Formula; Space group; System; Method; Remark; E_f [eV atom⁻¹]
TaTe3; P21/m; sheet, 1 layer; r2SCAN+D3(BJ); -; -0.3
CsTlTaCl6; P3m1; -; LDA; -; -1.6
monoclinic ordered GeTe₀.₅S₁.₅; C2; -; r2SCAN-L; -; -0.3
tetragonal NbHf₂Te₂; I4/mmm; -; r2SCAN+D3(BJ); -; -0.7
YB2C; Pbam; -; r²SCAN; -; -0.6
tetragonal In₂Ni₄Sr; I4/mcm; -; BEEF-vdW; doubtful: it includes the strain energy of another functional's geometry; -0.2
tetragonal ordered Hf₀.₂₅Zr₀.₂₅Ti₀.₅FeIrGa; I4̄2m; -; HSE06; -; -0.6
cubic Al₁₆Rh₇Ti₆; Fm3̄m; -; HSE06; doubtful: it includes the strain energy of another functional's geometry; -0.9
Ta2Nb3V2N7; P3m1; -; vdW-DF-C09; doubtful: it includes the strain energy of another functional's geometry; -1.6
monoclinic Ga₂RuMg; P2₁/c; -; LDA; doubtful: it includes the strain energy of another functional's geometry; -0.3
monoclinic ordered In₀.₃₇₅Ga₀.₁₂₅Al₀.₅Sb₀.₃₇₅As₀.₆₂₅; Pm; -; rSCAN; doubtful: it includes the strain energy of another functional's geometry; -0.4
monoclinic ordered Hf₀.₅Zr₀.₅S₁.₅Se₀.₅; C2/m; freestanding sheet, 1-layer-thick film; r2SCAN+rVV10; doubtful: it includes the strain energy of another functional's geometry; -1.7
orthorhombic AcLaBa₂O₄I₂; Amm2; -; MACE-MPA-0 (machine-learned potential); -; -2.9
trigonal NiRhRu₄; P3m1; -; PBEsol; -; 0.1
orthorhombic Sn₄OF₆; P2₁2₁2₁; -; SevenNet-l3i5 (machine-learned potential); -; -2.1
rhombohedral Sc₂PBi; R3̄m; -; r2SCAN+SOC; -; -1.2
monoclinic Cu₄MgCaSr₂P₄; C2/m; -; r²SCAN; -; -0.8
orthorhombic Al₄CuNi₂; Amm2; -; HSE06; doubtful: it includes the strain energy of another functional's geometry; -0.5
cubic Zn₃Zr₃N; Fd3̄m; -; rev-vdW-DF2; doubtful: it includes the strain energy of another functional's geometry; -0.8
CaMn2NP; Cmcm; -; HSE06; doubtful: it includes the strain energy of another functional's geometry; -0.5
monoclinic ordered Al₀.₁₂₅In₀.₆₂₅Ga₀.₂₅Te₀.₂₅Se₀.₇₅; Pm; -; r2SCAN+D3(BJ); doubtful: it includes the strain energy of another functional's geometry; -0.6
rhombohedral ZnAg₂Sr; R3m; -; LDA; -; -0.2
orthorhombic SnSi₃CGe₃; Pmm2; -; PBEsol; -; 0.2
monoclinic GaZnFe₄; C2/m; -; r²SCAN; -; -0.1
rhombohedral Rh₄Zr₃Mg; R3̄m; -; r²SCAN; -; -0.8
orthorhombic PbClBr; Pnma; -; PET-OMAD-S (machine-learned potential); -; -1.1
monoclinic SnZrCa₂P₃N; Pm; -; HSE06; doubtful: it includes the strain energy of another functional's geometry; -0.9
orthorhombic PbCaO₃; Pnma; -; r2SCAN+rVV10; -; -2.0
In3Ga3As2Sb4; Cm; -; PBEsol+D3(BJ); doubtful: it includes the strain energy of another functional's geometry; -0.1
FrRbK2Br2Cl2; P2/m; -; HSE06; -; -2.0
AlTiSiN; P63mc; -; OFR2; doubtful: it includes the strain energy of another functional's geometry; -0.4
monoclinic Cr₂Ag₂SiS₆; C2/m; -; PBEsol; not the ground state; -0.5